r2SCAN+rVV10 gives the reaction Hf* + 4 F* + 2 C2H6(g) → Hf vacancy + HfF2(C2H5)2(g) + 2 HF(g) at a top Hf atom (originally bonded to 6 F) on amorphous-state HfOF2 (1.39 nm² cell) (remark: this method missed its lab check on which materials etch; one site of one small amorphous model) an overall reaction energy per removed atom of 7.81 eV.

r2SCAN+rVV10 gives the etch reaction FeCl2(s) + 2 HI(g) → FeI2(g) + 2 HCl(g) of FeCl2 in its bulk form (space group C2/m) an overall reaction energy per removed atom of 1.96 eV.

r2SCAN+rVV10 predicts that the etch reaction 1/2 Sc2O3(s) + 3 CF3COOH(g) → Sc(CF3COO)3(g) + 1.5 H2O(g) of Sc2O3 in its bulk form (space group Ia-3) has an overall reaction energy per removed atom of 0.76 eV.

r2SCAN+rVV10 predicts that the reaction Hf* + 4 F* + 4 Zn(C2H5)2(g) → Hf vacancy + Hf(C2H5)4(g) + 4 ZnF(C2H5)(g) at a top Hf atom (originally bonded to 6 F) on amorphous-state HfF4 (1.39 nm² cell) (remark: this method missed its lab check on which materials etch; one site of one small amorphous model) has an overall reaction energy per removed atom of 7.87 eV.

rev-vdW-DF2//r2SCAN+rVV10 predicts that the reaction Zn* + 2 F* + 2 Hhfac(g) → Zn vacancy + Zn(hfac)2(g) + 2 HF(g) at a top Zn atom (originally bonded to 5 F) on ZnF2(101) (1.32 nm² cell) (remark: r2SCAN+rVV10 missed its lab check on which materials etch; a structure isn't fully relaxed) has an overall reaction energy per removed atom of 1.99 eV.

RPBE//r2SCAN+rVV10 predicts that the reaction Al* + 3 F* + 2 pyridine(g) → Al vacancy + AlF3(py)2(g) (py = pyridine) at a top Al atom (originally bonded to 5 F) on α-AlF3(11-20) (1.39 nm² cell) (remark: not checked against measurements) has an overall reaction energy per removed atom of 0.30 eV.

ωB97M-V//r2SCAN+rVV10 gives the etch reaction CuBr(s) + NH3(g) → CuBr(NH3)(g) of CuBr in its bulk form (space group F-43m) (remark: only r2SCAN+rVV10 has a lab check's verdict) an overall reaction energy per removed atom of 0.58 eV.

HSE06-D3(BJ)//r2SCAN+rVV10 predicts that the reaction Al* + 3 F* + 2 Hdmae(g) → Al vacancy + AlF(dmae)2(g) + 2 HF(g) (dmae = 2-dimethylaminoethoxide) at a top Al atom (originally bonded to 3 F and 3 O) on F-terminated α-Al2O3(0001) (10.2 F/nm²) (in a rebuilt form of the surface, 1.37 nm² cell) (remark: r2SCAN+rVV10 missed its lab check on which materials etch; the surface has many rebuilt forms, and lower ones may exist) has an overall reaction energy per removed atom of 3.57 eV.

rev-vdW-DF2//r2SCAN+rVV10 gives the reaction Pd* + 2 Cl* + Hhfac(g) → Pd vacancy + PdCl(hfac)(g) + HCl(g) at a top Pd atom (originally bonded to 4 Cl) on α-PdCl2(110) (1.55 nm² cell) (remark: r2SCAN+rVV10 missed its lab check on which materials etch) an overall reaction energy per removed atom of 4.20 eV.

RPBE//r2SCAN+rVV10 predicts that the etch reaction 1/2 Y2O3(s) + 3 HCl(g) + N2H4(g) → YCl3(N2H4)(g) + 1.5 H2O(g) of Y2O3 in its bulk form (space group Ia-3) (remark: only r2SCAN+rVV10 has a lab check's verdict) has an overall reaction energy per removed atom of -0.98 eV.

r2SCAN+rVV10 predicts that the reaction Hf* + 4 F* + 3 SiCl4(g) → Hf vacancy + HfFCl3(g) + 3 SiFCl3(g) at a top Hf atom (originally bonded to 6 F; already out on the surface, 6.3 Å from its lattice site) on fluorinated m-HfO2(-111) with 18.3 F/nm² (in a rebuilt form of the surface, 1.31 nm² cell) (remark: this method missed its lab check on which materials etch; the surface has many rebuilt forms, and lower ones may exist; the surface is metastable, as it has a lower form) has an overall reaction energy per removed atom of 1.53 eV.

RPBE//r2SCAN+rVV10 gives the reaction Mg* + 2 HCl(g) + NMe3(g) → Mg vacancy holding 2 H + MgCl2(NMe3)(g) at a top Mg atom (originally bonded to 5 O) on bare MgO(100) (1.41 nm² cell) (remark: not checked against measurements) an overall reaction energy per removed atom of -0.17 eV.

rev-vdW-DF2//r2SCAN+rVV10 gives the reaction Ga* + 3 F* + 3 SiBr4(g) → Ga vacancy + GaBr3(g) + 3 SiFBr3(g) at a top Ga atom (originally bonded to 5 F) on GaF3(01-12) slab at its fivefold-coordinated site (2.01 nm² cell) (remark: r2SCAN+rVV10 missed its lab check on which materials etch) an overall reaction energy per removed atom of 0.76 eV.

HSE06-D3(BJ)//r2SCAN+rVV10 gives the etch reaction LaCl3(s) + 2 H(Me2amd)(g) → LaCl(Me2amd)2(g) + 2 HCl(g) (Me2amd = N,N'-dimethylacetamidinate) of bulk LaCl3 (space group P63/m) (remark: only r2SCAN+rVV10 has a lab check's verdict) an overall reaction energy per removed atom of 4.35 eV.

rev-vdW-DF2//r2SCAN+rVV10 predicts that the reaction La* + 3 F* + 2 CH3SH(g) → La vacancy + LaF(SCH3)2(g) + 2 HF(g) at a top La atom (originally bonded to 9 F) on (0001) surface of LaF3 (1.33 nm² cell) (remark: r2SCAN+rVV10 missed its lab check on which materials etch) has an overall reaction energy per removed atom of 7.25 eV.

RPBE//r2SCAN+rVV10 predicts that the etch reaction CuCl(s) + HNMe2(g) → Cu(NMe2)(g) + HCl(g) of CuCl in its bulk form (space group F-43m) (remark: only r2SCAN+rVV10 has a lab check's verdict) has an overall reaction energy per removed atom of 2.72 eV.

rev-vdW-DF2//r2SCAN+rVV10 predicts that the etch reaction SnF4(s) + 2 H2(g) → SnH2F2(g) + 2 HF(g) of SnF4 in its bulk form (space group I4/mmm) (remark: only r2SCAN+rVV10 has a lab check's verdict) has an overall reaction energy per removed atom of 1.91 eV.

rev-vdW-DF2//r2SCAN+rVV10 predicts that the reaction Sr* + 2 F* + CH3COOH(g) → Sr vacancy + SrF(CH3COO)(g) + HF(g) at a top Sr atom (originally bonded to 7 F) on (111) surface of SrF2 (1.29 nm² cell) (remark: r2SCAN+rVV10 missed its lab check on which materials etch) has an overall reaction energy per removed atom of 5.90 eV.

rev-vdW-DF2//r2SCAN+rVV10 gives the reaction W* + 2 CO(g) → W(CO)2(g) at the added W atom (originally bonded to 4 W) on W(110) + adatom (1.77 nm² cell) (remark: not checked against measurements) an overall reaction energy per removed atom of 3.39 eV.

HSE06-D3(BJ)//r2SCAN+rVV10 predicts that the reaction Zr* + 4 F* + 2 Zn(C2H5)2(g) → Zr vacancy + ZrF2(C2H5)2(g) + 2 ZnF(C2H5)(g) at a top Zr atom (originally bonded to 6 F) on amorphous ZrF4 (1.39 nm² cell) (remark: r2SCAN+rVV10 missed its lab check on which materials etch; one site of one small amorphous model) has an overall reaction energy per removed atom of 5.09 eV.

r2SCAN+rVV10 gives the etch reaction CdF2(s) + 2 H2(g) → CdH2(g) + 2 HF(g) of CdF2 in its bulk form (space group Fm-3m) an overall reaction energy per removed atom of 3.78 eV.

ωB97M-V//r2SCAN+rVV10 gives the reaction Sc* + 3 F* + SiBr4(g) → Sc vacancy + ScF2Br(g) + SiFBr3(g) at a top Sc atom (originally bonded to 6 F) on six-coordinated surface site of ScF3(100) (1.62 nm² cell) (remark: r2SCAN+rVV10 missed its lab check on which materials etch; includes a rearrangement of the surface; the vacancy's form may be peculiar to r2SCAN+rVV10) an overall reaction energy per removed atom of 4.13 eV.

RPBE//r2SCAN+rVV10 gives the etch reaction 1/2 Ga2O3(s) + 3 HCl(g) + THF(g) → GaCl3(THF)(g) + 1.5 H2O(g) of Ga2O3 in its bulk form (space group C2/m) (remark: only r2SCAN+rVV10 has a lab check's verdict) an overall reaction energy per removed atom of -1.67 eV.

rev-vdW-DF2//r2SCAN+rVV10 gives the reaction Cr* + 3 F* + 2 CH4(g) → Cr vacancy + CrF(CH3)2(g) + 2 HF(g) at a top Cr atom (originally bonded to 5 F) on CrF3(01-12) slab at its fivefold-coordinated site (1.27 nm² cell) (remark: r2SCAN+rVV10 missed its lab check on which materials etch; includes a rearrangement of the surface; its electronic state is in doubt) an overall reaction energy per removed atom of 7.96 eV.

r2SCAN+rVV10 gives the etch reaction PbF2(s) + TMEDA(g) → PbF2(TMEDA)(g) (TMEDA = tetramethylethylenediamine) of PbF2 in its bulk form (space group Fm-3m) an overall reaction energy per removed atom of 1.10 eV.

RPBE//r2SCAN+rVV10 gives the reaction Hf* + 4 Cl* + 2 NH3(g) → Hf vacancy + HfCl2(NH2)2(g) + 2 HCl(g) at a top Hf atom (originally bonded to 4 O and 3 Cl) on chlorine-terminated m-HfO2(-111) with a Cl surface density of 9.2 nm⁻² (1.31 nm² cell) (remark: r2SCAN+rVV10 missed its lab check on which materials etch; includes the strain of a crowded layer; may include a rearrangement of the surface) an overall reaction energy per removed atom of -0.56 eV.

r2SCAN+rVV10 predicts that the etch reaction MgF2(s) + 2 PEt3(g) → MgF2(PEt3)2(g) of MgF2 in its bulk form (space group P42/mnm) has an overall reaction energy per removed atom of 2.17 eV.

RPBE//r2SCAN+rVV10 predicts that the reaction Sn* + 4 F* + 2 PEt3(g) → Sn vacancy + SnF4(PEt3)2(g) at a top Sn atom (originally bonded to 5 O and 1 F) on fluorinated rutile SnO2 (110) facet with 9.3 × 10¹⁴ F atoms/cm² (1.29 nm² cell) (remark: not checked against measurements; sensitive to the slab's thickness) has an overall reaction energy per removed atom of 0.97 eV.

rev-vdW-DF2//r2SCAN+rVV10 gives the etch reaction CuCl2(s) + 2 iPrOH(g) → Cu(OiPr)2(g) + 2 HCl(g) of CuCl2 in its bulk form (space group C2/m) (remark: only r2SCAN+rVV10 has a lab check's verdict) an overall reaction energy per removed atom of 2.71 eV.

RPBE//r2SCAN+rVV10 predicts that the etch reaction MnCl2(s) + 2 NH3(g) → Mn(NH2)2(g) + 2 HCl(g) of bulk MnCl2 (space group R-3m) (remark: only r2SCAN+rVV10 has a lab check's verdict) has an overall reaction energy per removed atom of 3.45 eV.

rev-vdW-DF2//r2SCAN+rVV10 gives the reaction Zr* + 4 F* + 2 SiH4(g) → ZrH2F2(g) + 2 SiH3F(g) at the added Zr atom (originally bonded to 6 F) on β-ZrF4(100) with one ZrF4 adunit (1.54 nm² cell) (remark: r2SCAN+rVV10 missed its lab check on which materials etch) an overall reaction energy per removed atom of 3.69 eV.

ωB97M-V//r2SCAN+rVV10 gives the etch reaction GeO2(s) + 4 Hhfac(g) → Ge(hfac)4(g) + 2 H2O(g) of GeO2 in its bulk form (space group P42/mnm) (remark: only r2SCAN+rVV10 has a lab check's verdict) an overall reaction energy per removed atom of 1.08 eV.